Computed values

formula & space group & case & method & result \\
\hline
InAu2Sr & P63/mmc & (10-10) surface, 12.4 Å film & HSE06 hybrid DFT & theoretical band-gap energy 0.00 eV \\
AgPt2Mn & P2/m & gold replacing platinum, 1 in 16 & PET-OMat-S (machine-learned potential) & energy of substitution 0.22 eV \\